Simulation summary

| formula | case | theory | remark | shortest Mn–Ir interatomic distance involving the solute [Å] | q_Bader of the Mn solute [e] | local magnetic moment of the Mn solute from Hirshfeld analysis [μ_B] | Voronoi atomic volume of segregated Mn [Å³] |
|---|---|---|---|---|---|---|---|
| Mn at the coincidence interface of Ir(111) with bcc Ta(110) | most stable site, one solute atom per 0.77 nm², matched at 6:5 surface cells, rotated by 19.5°, Ta strained by 0.8% and -1.3% | r2SCAN meta-GGA | an idealized interface, with no sites tried inside the Ta | 2.66 | 1.01 | 3.50 | 14.2 |